{"formula": "RuCp2 adsorbed on Ge(110), with one H on each top Ge atom", "case": "molecularly adsorbed at 0.74 per nm²", "xc": "ωB97M-V//r²SCAN+rVV10", "remark": "not checked against measurements", "ΔE_ads (negative means binding) [eV]": -0.49}
{"formula": "Al(N(CH3)2)2Cl adsorbed on Al/Cu-terminated η2-CuAl(001) (axes b < c < a)", "xc": "RPBE//rev-vdW-DF2", "remark": "the same calculation in rev-vdW-DF2 missed its lab check", "binding energy to the surface (negative if bound) [eV]": -1.61, "formation energy (reference states: Al(s), CH₄(g), NH₃(g), HCl(g), H₂(g)) [eV]": 1.59}
{"formula": "Zr(NMe2)4 adsorbed on GaN(0001), with NH2 on three in four of the top Ga atoms and NH3 on the rest", "case": "coverage 0.95 per nm², intact", "xc": "HSE06-D3//r²SCAN+rVV10", "remark": "not checked against measurements; the slab has an unscreened polarization field", "ΔE_ads (negative means binding) [eV]": -0.82}
{"formula": "acetic acid adsorbed on α-quartz SiO2(10-10) with 7.6 vicinal silanols per nm²", "case": "molecularly adsorbed at 0.76 per nm²", "xc": "r²SCAN+rVV10", "remark": "this method missed its lab check", "ΔE_ads (negative means binding) [eV]": -0.82}
{"formula": "NiCl₂ on the Ni/Si-terminated (111) surface of NiSi at an initial I coverage of 5.2 atoms nm⁻²", "case": "1.16 nm² surface supercell", "xc": "r²SCAN+rVV10//rev-vdW-DF2", "remark": "the same calculation in rev-vdW-DF2 missed its lab check on clean surfaces; the layer rearranges into a higher form than its reference, and a lower one may exist; it may split as it lands", "binding energy to the surface (negative if bound) [eV]": -2.72, "adsorption energy penalty vs. the clean surface (positive = weaker binding) [eV]": 1.34}
{"formula": "N₂O adsorbed on the Ir(111) surface precovered with 9.7 × 10^14 O atoms/cm²", "case": "1.03 nm² surface supercell", "xc": "r²SCAN+rVV10//rev-vdW-DF2", "remark": "the same calculation in rev-vdW-DF2 missed its lab check on clean surfaces; the search may have missed a lower arrangement of the layer", "binding energy to the surface (negative if bound) [eV]": -0.30}
{"formula": "Si2Cl6 adsorbed on Co/Si-terminated CoSi(100) precovered with 3.4 PF3 per nm²", "case": "1.17 nm² cell", "xc": "optB88-vdW//rev-vdW-DF2", "remark": "the same calculation in rev-vdW-DF2 missed its lab check on clean surfaces", "binding energy to the surface (negative if bound) [eV]": -1.25}
{"formula": "CH3 adsorbed on Si-terminated tetragonal MoSi2(112) precovered with 6.5 CH3 per nm²", "case": "1.24 nm² surface supercell", "xc": "optB88-vdW//rev-vdW-DF2", "remark": "the same calculation in rev-vdW-DF2 missed its lab check on clean surfaces; the surface itself rearranges; the layer rearranges into a higher form than its reference, and a lower one may exist; the layer has a lower arrangement that the search missed; may include a further rebuilding of the surface", "binding energy to the surface (negative if bound) [eV]": -1.46, "adsorption energy penalty vs. the clean surface (positive = weaker binding) [eV]": 1.36}
{"formula": "SiH₃(NiPr₂) on clean In₀.₅Ga₀.₅As(110)", "case": "molecularly adsorbed at 0.69 per nm²", "xc": "rev-vdW-DF2//r²SCAN+rVV10", "remark": "the same calculation in r2SCAN+rVV10 missed its lab check; the alloy is an ordered stand-in", "ΔE_ads (negative means binding) [eV]": -0.71}
{"formula": "trisilylamine adsorbed on bare β-Si3N4(0001)", "case": "molecularly adsorbed at 0.67 per nm²", "xc": "RPBE-D3//r²SCAN+rVV10", "remark": "not checked against measurements; the surface is metastable, as it has a lower form; at best metastable, as a reacted form is lower in r2SCAN+rVV10", "ΔE_ads (negative means binding) [eV]": -2.30}
{"formula": "C(CH₃)(SiCl₃)CHCHCHCH ring adsorbed on the silicon-terminated (210) face of HfSi (axes ordered b < c < a)", "xc": "r²SCAN+rVV10//rev-vdW-DF2", "remark": "the same calculation in rev-vdW-DF2 missed its lab check", "binding energy to the surface (negative if bound) [eV]": -1.27, "energy of formation from CH₄(g), SiH₄(g), HCl(g) and H₂(g) [eV]": 3.50}
{"formula": "Ru(CO)₄ adsorbed on the Ru(0001) surface precovered with 10.1 × 10^14 O atoms/cm²", "case": "1.59 nm² surface supercell", "xc": "r²SCAN+rVV10//rev-vdW-DF2", "remark": "the same calculation in rev-vdW-DF2 missed its lab check on clean surfaces; a ligand is bound by another atom than usual", "binding energy to the surface (negative if bound) [eV]": -3.42}
{"formula": "SiH₂Cl₂ on Si-terminated Mo₃Si(110) with 3.7 preadsorbed N(CH₃)₂ per nm²", "case": "1.35 nm² surface supercell", "xc": "r²SCAN+rVV10//rev-vdW-DF2", "remark": "the same calculation in rev-vdW-DF2 missed its lab check on clean surfaces; the layer rearranges into a higher form than its reference, and a lower one may exist; the search may have missed a lower arrangement of the layer", "binding energy to the surface (negative if bound) [eV]": -1.44}
{"formula": "TaCl5 adsorbed on Al-terminated Al3Ta(110) precovered with 17.2 Al per nm²", "case": "1.4 nm² cell", "xc": "RPBE//rev-vdW-DF2", "remark": "the same calculation in rev-vdW-DF2 missed its lab check on clean surfaces; an adsorbed state may be short-lived", "binding energy to the surface (negative if bound) [eV]": 0.24, "adsorption energy penalty vs. the clean surface (positive = weaker binding) [eV]": 1.16}
{"formula": "CO adsorbed on GaAs(100)-(2×2), ending in As-S pairs", "case": "coverage 0.78 per nm², intact", "xc": "rev-vdW-DF2//r²SCAN+rVV10", "remark": "not checked against measurements; a bond of the surface opens", "ΔE_ads (negative means binding) [eV]": -0.23}
{"formula": "SiH₄ adsorbed on the Mo(321) surface precovered with 7.2 × 10^14 Cl atoms/cm²", "case": "1.11 nm² surface supercell", "xc": "optB88-vdW//rev-vdW-DF2", "remark": "the same calculation in rev-vdW-DF2 missed its lab check on clean surfaces; an adsorbed state may be short-lived; it may split as it lands", "binding energy to the surface (negative if bound) [eV]": -0.68}
{"formula": "Ru(acac)2(CO)2 adsorbed on Al-terminated RuAl(100) precovered with 1.9 acac per nm²", "case": "1.61 nm² cell, acac: acetylacetonate", "xc": "rev-vdW-DF2", "remark": "this method missed its lab check on clean surfaces; an adsorbed state may be short-lived", "binding energy to the surface (negative if bound) [eV]": -3.86, "adsorption energy penalty vs. the clean surface (positive = weaker binding) [eV]": 0.65}
{"formula": "hexafluorobutadiene adsorbed on hydroxylated wurtzite ZnO(0001), with 5.6 bridging OH per nm²", "case": "molecularly adsorbed at 0.92 per nm²", "xc": "ωB97M-V//r²SCAN+rVV10", "remark": "not checked against measurements; the slab has an unscreened polarization field; a bond of the surface opens", "ΔE_ads (negative means binding) [eV]": -2.59}
{"formula": "Cl adsorbed at the Si termination of PtSi(011) (b < a < c axis convention) in the presence of 5.1 pre-adsorbed Cl per nm²", "case": "1.58 nm² surface supercell", "xc": "RPBE//rev-vdW-DF2", "remark": "the same calculation in rev-vdW-DF2 missed its lab check on clean surfaces; the surface itself rearranges; the layer rearranges into a higher form than its reference, and a lower one may exist", "binding energy to the surface (negative if bound) [eV]": -1.76, "adsorption energy penalty vs. the clean surface (positive = weaker binding) [eV]": 1.73}
{"formula": "Cl₂/m-ZrO₂(1̄11) adsorption system, fluorinated surface with 18.0 fluorine atoms/nm²", "case": "molecularly adsorbed at 0.75 per nm²", "xc": "rev-vdW-DF2//r²SCAN+rVV10", "remark": "not checked against measurements; the surface is metastable, as it has a lower form", "ΔE_ads (negative means binding) [eV]": -0.28}
{"formula": "AlEt3 adsorbed on fluorinated anatase TiO2(101), with 5.2 terminal F and 5.2 bridging F per nm²", "case": "molecularly adsorbed at 0.86 per nm²", "xc": "rev-vdW-DF2//r²SCAN+rVV10", "remark": "not checked against measurements; the gap nearly closes, so it's sensitive to the cell and method; counts from the monomer, though the vapour can be largely dimers; at best metastable, as a reacted form is lower in r2SCAN+rVV10", "ΔE_ads (negative means binding) [eV]": -1.33}
{"formula": "CH₄ on the rutile GeO₂ (110) surface, bare", "case": "molecularly adsorbed at 0.93 per nm²", "xc": "RPBE-D3//r²SCAN+rVV10", "remark": "depends on the slab's thickness", "ΔE_ads (negative means binding) [eV]": -0.23}
{"formula": "CO adsorbed on Si-terminated ZrSi₂(021) (axes c < a < b)", "xc": "rev-vdW-DF2", "remark": "this method missed its lab check", "binding energy to the surface (negative if bound) [eV]": -1.13, "formation energy (gas-phase references: CH₄, H₂O, H₂) [eV]": 1.62}
{"formula": "Al-terminated Ni₂Al₃(101̄1) slab carrying adsorbed Al(N(CH₃)₂)Cl₂", "xc": "rev-vdW-DF2", "remark": "this method missed its lab check", "binding energy to the surface (negative if bound) [eV]": -2.89, "formation energy (reference states: Al(s), CH₄(g), NH₃(g), HCl(g), H₂(g)) [eV]": -3.43}